Si-I, substitutional Au impurity paired with a substitutional Al impurity, charge -1, spin 1/2, about Cs symmetry, nucleus: Si with 4 Si at 2.36 Å, 3.82 Å from the atom with the most spin, mean of 2 alike by PBEsol on HSE06 geometries → net spin on the atom (in its Voronoi cell) 0.031 electrons